Computed values

crystal & symmetry & system & method & result \\
\hline
orthorhombic TbCuSi$_{2}$ & Cmcm & - & r2SCAN meta-GGA & H$_{2}$O adsorption energy (r2SCAN) -0.87 eV; NH$_{3}$ adsorption energy (r2SCAN) -1.09 eV; r2SCAN adsorption energy difference (H$_{2}$O minus NH$_{3}$) 0.221 eV \\
Hf2PdSb3 & P-4m2 & - & r2SCAN meta-GGA & ΔH$_{f}$ -0.54 eV/atom \\
Nb3W & Fm-3m & (211) surface & r²SCAN+rVV10 & surface energy 3.15 J/m2 \\
monoclinic YTe$_{2}$ & C2/m & - & r2SCAN meta-GGA & ρ 5.64 g/cm³; decomposition energy ΔE$_{d}$ (compound minus competing phases) 58 meV/atom; energy of cohesion 4.25 eV/atom \\